Calculated properties

formula & space group & system & functional & remark & result \\
\hline
wurtzite-phase AlN(0001) layer between two platinum (111) contacts held at the same potential & - & 8 cation planes thick, fcc Pt strained to fit the film, single domain, with 1/3 O added for each outermost cation at its top interface, at the top electrode & TASK on r2SCAN+rVV10 geometries & the same calculation in r2SCAN+rVV10 missed its lab check; an electrode reconstructed; an interface reacted; includes any change in the interface's bonding & change in the electron barrier on polarization switching (pointing away from the electrode minus toward it) 1.35 eV \\
ZrN & Fm$\bar{3}$m & Fe diffusing by the vacancy mechanism, substitutional on the N site, paired with a N vacancy, chemical potentials limited by the elemental phases or spontaneous vacancy formation, competing compounds neglected & RPBE on r2SCAN geometries & the same calculation in r2SCAN missed its lab check; diffusion in real samples may be far faster & activation energy of diffusion with equilibrium vacancies (Zr-rich) 2.47 eV; activation energy of diffusion with equilibrium vacancies (N-rich) 4.44 eV \\
Ni2Al3 & P-3m1 & free-standing 1.8 nm thick (10-10) film, 16 atomic layers, both faces Al-terminated, 300 K, current along [0001] & RPBE on rescaled r2SCAN geometries & not checked against measurements & ballistic conductance per width 8.21 G₀/nm; ballistic conductance per cross-sectional area 0.347 ×10¹⁵ S/m²; ratio to the bulk's ballistic conductance per area 0.773; ratio to the bulk's conductivity (at the same constant relaxation time) 0.639 \\
IrO$_{2}$ & P4$_{2}$/mnm & Pd incorporated on the Ir sublattice (PdIr) & r2SCAN meta-GGA & not checked against measurements & solution energy (against bulk Pd and bulk Ir) 1.48 eV \\
Hf$_{0.5}$Zr$_{0.5}$O$_{2}$ on Si(001) with an interfacial SiO$_{2}$ layer & - & O atom (bonded to 1 Si at 1.63 Å, 1 Hf at 2.07 Å and 1 Zr at 2.29 Å; 2.3 Å from the defect's centre; 0.3 Å into the amorphous SiO2 from the SiO2/Hf0.5Zr0.5O2 interface nearest the channel's lower face) at an O vacancy (charge 0; 0.1 Å into the amorphous SiO2 from the SiO2/Hf0.5Zr0.5O2 interface nearest the channel's lower face) in a stack & r2SCAN ΔSCF on HSE06 geometries & atoms' shifts narrowly missed their lab check; one small model of the interface & core-level O 1s binding-energy shift (relative to the mean line inside the amorphous SiO2 on the channel's upper face without the defect) -0.36 eV \\
GaN & - & Ag incorporated on the Ga sublattice (AgGa), charge -1, spin 1/2, about C3v symmetry, nucleus: Ga with 4 N at 1.92 to 1.96 Å, 1.92 Å from the atom with the most spin, mean of 3 alike & DD-PBE0 on HSE06 geometries & the isotropic part lacks core polarization & isotropic ⁶⁹Ga hyperfine coupling a -51.6 MHz; axial ⁶⁹Ga hyperfine coupling b (A∥ = a + 2b) 0.75 MHz \\
hydroxylated ($\bar{1}$11) surface of monoclinic HfO$_{2}$, bearing 2.3 terminal and 2.3 bridging OH groups per square nanometre & - & reaction O-H* + W(NtBu)2(NMe2)2 → O-W(NtBu)2(NMe2)* + HNMe2 (first ligand exchange), in-plane supercell area 1.31 nm² & transition-state theory on ωB97M-V//r2SCAN+rVV10 & r2SCAN+rVV10 missed its lab check on barriers; a lower path may exist; the products lie above the transition state & log10 of the rate constant of crossing the barrier in s⁻¹ (from the adsorbed state, 100 °C) 10.1; log10 of the rate constant of crossing the barrier in s⁻¹ (from the adsorbed state, 200 °C) 10.6; log10 of the rate constant of crossing the barrier in s⁻¹ (from the adsorbed state, 300 °C) 11.0; log10 of the rate constant of crossing the barrier in s⁻¹ (from the adsorbed state, 400 °C) 11.2 \\
Cl-decorated O vacancy near the interface of amorphous HfO$_{2}$ on amorphous SiO$_{2}$ & - & 1.2 angstroms inside the HfO$_{2}$ (amorphous) from interface 1 & HISS & one site in one model; a nearby site is lower; a lower state of another sort isn't counted; a lower structure may be missing; includes a wider rearrangement of the stack; not checked against measurements & binding energy (positive if bound) relative to a free Cl atom (Fermi level at the VBM of amorphous HfO2) 0.55 eV; binding energy (positive if bound) relative to a free Cl atom (Fermi level at mid-gap of amorphous HfO2) 3.73 eV \\
gaseous ZrS & - & name: zirconium monosulfide & binary-encounter-Bethe (BEB) theory on G0W0 levels//ωB97X-D3(BJ) & not checked against measurements; a ground state's spin is unsure; spin-contaminated & total electron-impact ionization cross section at 50 eV 11.3 Å²; total electron-impact ionization cross section at 70 eV 11.0 Å²; total electron-impact ionization cross section at 100 eV 10.0 Å²; total electron-impact ionization cross section at 200 eV 7.31 Å²; total electron-impact ionization cross section at 500 eV 4.04 Å²; total electron-impact ionization cross section at 1000 eV 2.39 Å² \\
decomposition of Al(C$_{2}$H$_{5}$)(CH$_{3}$)* to Al(CH$_{3}$)* + C$_{2}$H$_{5}$* on D0₂₃-structured (I4/mmm) ZrAl$_{3}$(110) with Al termination & - & - & rev-vdW-DF2 & this method missed its lab check; the top lies below the separated reactants or products & activation barrier from the adsorbed reactant -0.04 eV \\
Pt(CH$_{2}$CHCH$_{2}$)$_{2}$ + CH$_{3}$CH$_{2}$I → Pt(CH$_{2}$CHCH$_{2}$)$_{2}$(C$_{2}$H$_{5}$)I (gas phase, oxidative addition) & - & - & PW6B95-D3(BJ)//ωB97X-D3(BJ) & the same calculation in ωB97M-V missed its lab check on transition metals' reaction enthalpies & reaction enthalpy at 298 K -7.5 kJ/mol \\
HfZrO4 & Pc & Sc on Hf's site next to a vacancy of O, polar orthorhombic phase, Hf and Zr in alternate (001) planes, charge 0, spin 1/2, on the O site with 2 Hf and 1 Zr at a mean 2.11 Å, about C1 symmetry, nucleus: O with 2 Zr at 2.05 to 2.16 Å and 1 Hf at 2.10 Å, 4.84 Å from the atom with the most spin & r2SCAN on HSE06 geometries & in a test radical the isotropic part was over 25% off the all-electron value & isotropic ¹⁷O hyperfine coupling a -10.5 MHz; axial ¹⁷O hyperfine coupling b (A∥ = a + 2b) -3.29 MHz \\
amorphous In-Ga-Zn-O (In:Ga:Zn = 5:1:3) & - & Ga atom (bonded to 4 O; 2.65 Å from the defect) at an O vacancy holding one H (charge +1; as H on metal; the missing O was bonded to 2 In and 2 Zn; nearest metals Zn at 1.9 Å, Zn at 2.0 Å, In at 2.2 Å, In at 2.4 Å and Ga at 3.3 Å) & LAK on r2SCAN geometries & such values missed their lab check; a learned potential made the glass & quadrupole coupling C_Q of ⁷¹Ga 8.5 MHz \\
Nb4 cluster adsorbed on monolayer MoTe$_{2}$ & - & lowest-energy structure found, unreacted with the surface & rev-vdW-DF2 & the same calculation in r2SCAN+rVV10 missed its lab check; rests on an intact structure that is metastable against reacting with the surface & binding energy per atom against isolated adatoms (positive if bound) 2.19 eV; energy to split into adsorbed clusters of 2 and 2 atoms 4.07 eV \\
non-crystalline Ga-Zn oxide of metal composition Ga:Zn = 2:1 & - & O atom (bonded to 2 Ga and 1 Zn at 1.85 to 1.92 Å), quenched sample no. 8, free of defects & r2SCAN meta-GGA & such values missed their lab check; a learned potential made the glass & quadrupole coupling C_Q of ¹⁷O 4.99 MHz; field-gradient asymmetry η 0.72 \\
InGaZnO$_{4}$ in the amorphous state & - & O atom (bonded to 1 In, 1 Ga and 1 Zn; 2.47 Å from the defect) at an O vacancy with one H 2.7 Å away (charge -1; as H on metal; the missing O was bonded to 1 In and 2 Zn; the metals nearest to the vacant site are Zn at 1.2 Å, Zn at 1.8 Å, In at 2.3 Å, Ga at 2.9 Å and Ga at 2.9 Å) & r2SCAN meta-GGA & such values missed their lab check; a learned potential made the glass; metals trap two of the electrons, and in HSE06 such forms are almost never as stable as charge +1 & quadrupole coupling C_Q of ¹⁷O 4.67 MHz; field-gradient asymmetry η 0.65 \\
the reaction Ir(acac)(CO)2* → Ir(CO)2* + acac* on Ir(211) precovered with 5.5 H per nm² & - & 1.82 nm² cell, acac: acetylacetonate & harmonic transition-state theory on rev-vdW-DF2 & this method missed its lab check on clean surfaces' barriers; an adsorbed state may be short-lived; may be too fast, as any rise to the separated fragments isn't counted & log10 of the forward rate constant in s⁻¹ (200 °C) 10.8; log10 of the forward rate constant in s⁻¹ (300 °C) 11.3; log10 of the forward rate constant in s⁻¹ (400 °C) 11.6 \\
HI adsorbed on Al/Rh-terminated RhAl(110) precovered with 4.9 I per nm² & - & 1.01 nm² cell & rev-vdW-DF2 & this method missed its lab check on clean surfaces; an adsorbed state may be short-lived; it binds differently on the clean surface & change in adsorption energy from the clean surface (positive if weaker) 0.35 eV \\
ZrSiO4 & I41/amd & vanadium (V, which isn't a vacancy) on Zr's site, with the pure elements as reservoirs & HSE06 hybrid DFT & a hybrid suits this metal reservoir poorly; not checked against measurements & formation energy with Fermi level in mid gap 4.40 eV; most stable charge with Fermi level in mid gap -1 e; formation energy with Fermi level at valence band top (charge +1) 4.13 eV; formation energy with Fermi level at valence band top (charge 0) 5.21 eV; formation energy with Fermi level at valence band top (charge -1) 7.63 eV; formation energy with Fermi level at valence band top (charge -2) 12.63 eV \\
amorphous-phase CoSi & - & melt-quench structure, spins initialised parallel, frozen ions & r2SCAN + Kubo-Greenwood on PBEsol geometries & the same calculation in PBEsol missed its lab check on glasses; the true value may be far higher, owing to localization; this functional tends to overestimate metals' moments; a learned potential made the glass & residual resistivity of one spin channel alone (spin parallel to the starting moments) 550 μΩ cm; residual resistivity of one spin channel alone (spin antiparallel to the starting moments) 1100 μΩ cm \\
single Cl adatom on uncoated TiC(100) & - & - & transition-state theory on r2SCAN+rVV10 & this method missed its lab check on barriers & rate per path of hopping in the easiest direction (25 °C) 2.8e+08 s⁻¹; rate per path of hopping in the easiest direction (100 °C) 1.7e+09 s⁻¹; rate per path of hopping in the easiest direction (250 °C) 1.3e+10 s⁻¹; rate per path of hopping in the easiest direction (400 °C) 4e+10 s⁻¹ \\
clean monoclinic ZrO$_{2}$($\bar{1}$11) surface & - & Cl atom (in Cl3Si; bonded to Si, and to Zr of the surface; Cl-Si 2.26 Å, Cl-surface Zr 2.66 Å) of the adsorbed product of the step SiCl3* → SiCl2* + Cl* (earlier: Si2Cl6 dissociates at its bond to SiCl3; SiCl3 = trichlorosilyl), surface coverage 0.75 nm⁻² & r2SCAN+rVV10 & the product may have lower forms & height above the adsorbate-free surface's top heavy atom 1.3 Å \\
reaction of adsorbed CH$_{3}$OH with adsorbed Br to give adsorbed CH$_{3}$O and adsorbed HBr on Mo(321) pre-covered with 6.3 Br atoms per nm² & - & slab cell with a surface area of 1.11 nm² & r2SCAN+rVV10//rev-vdW-DF2 & the same calculation in rev-vdW-DF2 missed its lab check on clean surfaces' barriers; it binds differently on the clean surface & energy of the transition state less that on the clean surface, both relative to the gas 0.86 eV \\
theta-Al$_{2}$O$_{3}$ & - & Mg–Ga complex (MgAl–GaAl), charge +1, spin 1, on the Al site with 4 O at a mean 1.77 Å and the Al site with 6 O at a mean 1.93 Å, about C1 symmetry, nucleus: O with 3 Al at 1.77 to 1.87 Å, 2.63 Å from the atom with the most spin & r2SCAN on HSE06 geometries & in a test radical the isotropic part was over 25% off the all-electron value & isotropic ¹⁷O hyperfine coupling a -6.52 MHz; axial ¹⁷O hyperfine coupling b (A∥ = a + 2b) -6.44 MHz \\
Li_Ta substitutional defect in amorphous Ru$_{37}$Ta$_{37}$N$_{26}$ & - & site average & r2SCAN meta-GGA & not checked against measurements; a learned potential made the glass; other atoms move most in some hops; some hops end in hardly any well; only 2 sites gave a value; sites were chosen for an easy hop of the host's atom & barrier to hop into a neighbouring Ta vacancy 0.23 eV; activation energy of the vacancy hop relative to Ta's own (barrier difference less binding) -1.03 eV \\
SiO$_{2}$/GaN system (polar GaN orientations) & - & Ga atom (bonded to 2 N at 1.95 to 1.99 Å and 1 O at 2.22 Å; bonded to the added O; 0.6 Å into the GaN from the interface at the Ga face (0001) of GaN) at an N vacancy with added O (charge 0; spin moment 1 μB; 1.4 Å into the GaN from the interface at the Ga face (0001) of GaN) in a stack & HSE06 ΔSCF & atoms' shifts narrowly missed their lab check; one small model of the interface; the mean of any spin-split line & core-level Ga 2p binding-energy shift (relative to the mean line inside the GaN without the defect) 0.35 eV \\
amorphous In-Ga-Zn oxide (In:Ga:Zn = 10:1:1) & - & 10 non-hydroxyl O atoms (those within 4 Å of the defect) at interstitial H (charge +1; as a hydroxyl; nearest metals In at 2.5 Å, In at 2.6 Å, In at 2.6 Å, In at 2.8 Å and In at 3.1 Å) & r2SCAN meta-GGA & not checked against measurements; a learned potential made the glass; includes a lasting rearrangement of the glass; without the cell's charged background, about 0.2 eV higher per unit of positive charge & mean initial-state O 1s binding-energy shift (relative to the same atoms without the defect) -0.02 eV \\
gaseous MoF5(hmds) & - & name: (bis(trimethylsilyl)amido)pentafluoromolybdenum & ωB97M-V//ωB97X-D3(BJ) & not checked against measurements & vertical ionization energy 10.24 eV; vertical electron affinity 3.07 eV; adiabatic electron affinity 3.71 eV \\
a shorted capacitor of tetragonal (P4mm) PbTiO3 (001) between SrO-ended SrRuO3(001) electrodes & - & 17 cation planes thick, ending in TiO2, cubic perovskite SrRuO3 strained to fit the film, abrupt single-domain model, with Nb in place of all the outermost cations at its top interface, polarized away from the top interface, at the interface that the polarization points away from & r2SCAN+rVV10 & not checked against measurements & distance from the film's outermost cations to the electrode's first plane 2.12 Å; buckling of the electrode's first plane 0.15 Å; Bader charge of the nearer half of the electrode 0.10 e/nm²; mean Bader charge of the film's outermost O -1.28 e; greatest height of the film's O beyond its outermost cations 0.15 Å \\
the aqueous conversion of [Zr(C7H5O2)(OH)3(H2O)2] (distorted octahedral, singlet, ligand bound by 1 carboxyl O) to [Zr(C7H5O2)(OH)3(H2O)3] (capped octahedral, singlet, ligand bound by 1 carboxyl O) & - & balanced by liquid water; ligand, in any protonation state: benzoate & r2SCAN-D4/SMD//B3LYP-D4 with no outer waters & not checked against measurements & standard Gibbs energy change at 25 °C 28.4 kJ/mol \\
surface reaction SiHF$_{3}$_ads → SiHF$_{2}$_ads + F_ads on single-crystal Pt(111) & - & - & harmonic transition-state theory on rev-vdW-DF2 & this method missed its lab check on barriers; it probably has a faster way to split; DFT didn't follow the whole path & log10 of the forward rate constant in s⁻¹ (200 °C) 0.2; log10 of the forward rate constant in s⁻¹ (300 °C) 2.1; log10 of the forward rate constant in s⁻¹ (400 °C) 3.5; log10 of the backward rate constant in s⁻¹ (300 °C, per site at unit coverages) 12.0; log10 of the reaction probability per collision from the gas (300 °C) -11.4 \\
Nd-doped antipolar orthorhombic Pbca ZrO$_{2}$ with 6.25% Nd on the cation sites and 1.56% charge-compensating O vacancies on the O sites & - & epitaxial constraint: polar phase (111), biaxial strain +2%, orientation of lowest energy for this phase, 1 SQS, Zr$_{30}$Nd$_{2}$O$_{63}$ & r2SCAN meta-GGA & not checked against measurements & shortest edge of the pseudocubic cell 5.125 Å; middle edge of the pseudocubic cell 5.170 Å; longest edge of the pseudocubic cell 5.330 Å \\